Relaxed structures from a DFT study of the aqueous cleavage of the Si-O bond of Si(OH)3-OC(O)CH3 (a cluster model of deposited SiO2) by water; 3 further explicit waters

They can include metastable forms and fragments. Learned potentials proposed many of the starting structures.

The reactants' complex (2 C, 14 H, 9 O and 1 Si atoms, singlet), relaxed in B3LYP-D4 in a continuum of water:
26
pbc="F F F"
C -0.747 0.353 3.357
C 0.078 0.192 2.118
O 1.116 0.803 1.897
O -0.427 -0.693 1.259
Si 0.086 -1.077 -0.311
O 1.561 -1.748 -0.278
O -0.003 0.287 -1.193
O -0.949 -2.204 -0.816
O 3.355 0.194 0.354
O -2.457 1.106 -2.161
O -3.375 -1.392 -1.531
O 2.209 1.638 -1.704
H -1.757 0.689 3.075
H -0.285 1.073 4.041
H -0.856 -0.627 3.848
H 2.333 -1.168 -0.066
H 0.822 0.814 -1.419
H -1.878 -1.946 -1.086
H 2.76 0.517 1.063
H 4.236 0.11 0.748
H -1.55 0.924 -1.823
H -2.801 1.814 -1.595
H -3.698 -1.829 -2.335
H -3.162 -0.464 -1.805
H 2.573 1.43 -2.579
H 2.816 1.206 -1.06

The products' complex (2 C, 14 H, 9 O and 1 Si atoms, singlet), relaxed in B3LYP-D4 in a continuum of water:
26
pbc="F F F"
C 2.058 1.222 -3.031
C 1.468 0.601 -1.803
O 1.262 1.226 -0.756
O 1.181 -0.677 -1.93
Si 0.56 -1.464 1.705
O 1.411 -2.747 2.26
O 0.011 -1.751 0.176
O -0.655 -1.308 2.77
O -1.907 1.055 2.702
O -1.461 1.558 0.029
O 1.525 -0.144 1.637
O -2.451 -0.973 -0.356
H 1.34 1.133 -3.861
H 2.299 2.276 -2.853
H 2.964 0.668 -3.321
H 2.201 -3.023 1.771
H -0.953 -1.549 -0.027
H -1.155 -0.445 2.782
H 0.759 -1.064 -1.097
H -2.866 0.973 2.824
H -1.786 2.372 -0.386
H -0.516 1.492 -0.222
H -1.79 1.319 1.758
H 1.443 0.413 0.83
H -2.714 -1.151 -1.272
H -2.228 -0.012 -0.327

An intermediate (2 C, 14 H, 9 O and 1 Si atoms, singlet), relaxed in B3LYP-D4 in a continuum of water:
26
pbc="F F F"
C -2.802 2.996 -0.16
C -1.74 2.015 -0.584
O -1.81 1.413 -1.675
O -0.771 1.852 0.257
Si 0.807 0.721 0.254
O 1.681 2.116 0.513
O 0.116 -0.058 1.576
O 0.455 0.161 -1.271
O 0.811 -2.361 -2.208
O 0.23 -2.774 1.907
O 2.013 -2.729 0.039
O 2.253 -0.263 0.315
H -2.339 3.979 0.016
H -3.241 2.666 0.795
H -3.587 3.085 -0.92
H 1.139 2.916 0.574
H -0.746 0.3 1.835
H -0.399 0.526 -1.626
H -0.057 -2.783 -2.303
H 0.624 -1.422 -1.94
H -0.628 -3.161 1.671
H 0.104 -1.792 1.844
H 1.534 -2.757 -0.863
H 2.192 -1.691 0.167
H 1.304 -2.913 0.749
H 2.858 -0.043 1.039

An intermediate (2 C, 14 H, 9 O and 1 Si atoms, singlet), relaxed in B3LYP-D4 in a continuum of water:
26
pbc="F F F"
C -1.312 -3.219 2.371
C -0.564 -2.338 1.409
O 0.554 -2.644 0.964
O -1.182 -1.237 1.088
Si -0.746 0.182 -0.015
O -0.91 1.234 1.259
O -2.022 -0.182 -1.014
O 0.762 -0.401 -0.4
O 1.425 3.295 -0.348
O -0.018 1.219 -3.621
O -0.467 1.666 -1.07
O 3.023 1.123 -0.084
H -2.283 -3.493 1.931
H -1.519 -2.655 3.293
H -0.738 -4.124 2.605
H -1.065 0.806 2.113
H -2.48 -1.004 -0.791
H 0.928 -1.289 0.007
H 2.116 2.608 -0.16
H 1.247 3.726 0.502
H -0.833 1.017 -4.109
H 0.536 0.429 -3.734
H 0.238 2.33 -0.765
H -0.313 1.489 -2.049
H 2.243 0.523 -0.178
H 3.38 0.939 0.798
